{"formula": "zincblende boron nitride", "case": "C(N)-C(N) pair, charge -1, spin 1/2, about C2v symmetry, nucleus: B with 3 N at 1.56 to 1.59 Å and 1 C at 1.61 Å, 1.61 Å from the atom with the most spin, mean of 2 alike", "xc": "HSE", "remark": "in a test radical the isotropic part was over 25% off the all-electron value", "a_iso(¹¹B) [MHz]": 41.2, "dipolar hyperfine coupling T of ¹¹B (A∥ = a_iso + 2T) [MHz]": 8.26}
{"formula": "rearranged form of bare monoclinic ZrO2(001), after adsorbing 8.4 HBr per nm²", "case": "removal of one surface atom as H2O(g), 1.07 nm² cell", "xc": "HSE06//r²SCAN+rVV10", "remark": "not checked against measurements; a rebuilt layer, which a real surface needn't reach; an upper bound", "removal energy of the most easily removed site found, with surface species providing any ligands [eV]": 0.63}
{"formula": "monoclinic gallium oxide", "case": "Liᵢ-Al(Ga) pair, charge +1, on the Ga site with 6 O at 1.94 to 2.07 Å, atom: O with 1 Li at 1.76 Å, 2 Ga at 1.90 to 2.00 Å and 1 Al at 1.92 Å, 1.8 Å from the defect", "xc": "PBEsol ΔSCF on r²SCAN geometries", "remark": "such values missed their lab check", "O 1s core-level shift relative to the same site in the perfect crystal [eV]": 0.64, "O 1s core-level binding energy shift relative to the average over O sites in the perfect crystal [eV]": 0.42}
{"formula": "elementary step H₂* + O* → OH* + H* on Mo₅Si₃(110) with Si termination", "xc": "harmonic transition-state theory on optB88-vdW//rev-vdW-DF2", "remark": "the same calculation in rev-vdW-DF2 missed its lab check on barriers; DFT didn't follow the whole path", "base-10 logarithm of the per-site forward rate constant in s⁻¹ at 200 °C and unit coverages": -0.8, "base-10 logarithm of the per-site forward rate constant in s⁻¹ at 300 °C and unit coverages": 0.9, "base-10 logarithm of the per-site forward rate constant in s⁻¹ at 400 °C and unit coverages": 2.1, "log10 of the reverse rate constant in s⁻¹ at 300 °C, per site at unit coverages": 3.1}